DFT results

Calculations on an In atom (with a share of the trapped electrons; neighbours O at 2.09, 2.20 and 2.22 Å; nearest metal Zn at 2.91 Å; 3.87 Å from the defect) at interstitial H (charge -1; as a hydroxyl; nearest metals Zn at 2.3 Å, Ga at 2.5 Å, Zn at 2.8 Å, Ga at 2.9 Å and Ga at 3.2 Å) in amorphous InGaZnO4 with r²SCAN (remark: a learned potential made the glass; it may ionize in a larger cell; metals trap two of the electrons, and in HSE06 such forms are almost never as stable as charge +1; includes a lasting rearrangement of the glass) yield an additional s electron count in the atom's sphere compared with its defect-free value of 0.23.